With PBEsol, we obtain for AlSb (space group F-43m) (-3% uniaxial strain along [001]) an energy relative to the unstrained cell of 4.288 meV/atom and a uniaxial stress, positive in tension of -1.528 GPa.
Calculations on Mo2W (space group C2/m, no. 12) (+2% isotropic strain within the (001) plane) with PBEsol yield a lattice constant a of 9.599 Å, a lattice constant b of 4.529 Å, a lattice constant c of 5.410 Å, a density of 13.17 g/cm³, a mean distance to the nearest neighbour of 2.702 Å and a shortest distance from W to its first shell of neighbours of 2.703 Å.
Calculations on VTa4N5 (space group I4/m, no. 87) with LDA (remark: doubtful: it includes the strain energy of another functional's geometry) yield an energy of formation of -1.55 eV/atom.
Calculations on Ca2FeNbO6 (space group P4/mmm) with LAK yield a net moment of 0.49 μB/atom.
Calculations on SnPbSTe (space group C2/m, no. 12) (+0.5% strain applied along the [010] axis) with PET-MAD-S 1.6 (machine-learned potential) yield an energy relative to the unstrained cell of 0.112 meV/atom and a uniaxial stress, positive in tension of 0.239 GPa.
Calculations on a two-dimensional crystal of ZnSnSSe with PBEsol yield a mean distance to the nearest neighbour of 2.400 Å, a height between the outermost atoms of 2.614 Å, a lattice constant a of 3.923 Å, a lattice constant b of 4.580 Å and a mean distance from the Zn site to its 3 nearest neighbours of 2.318 Å.
Calculations on Al3P2As (space group P3m1, no. 156) with PBE+D3 yield a bulk modulus of 79 GPa.
With LDA, we obtain for Al2ScGaO6 (space group R3, no. 146) (-2.25% isotropic strain within the (0001) plane) (remark: doubtful) a hole mass (harmonic mean over directions) of 1.590 m_e.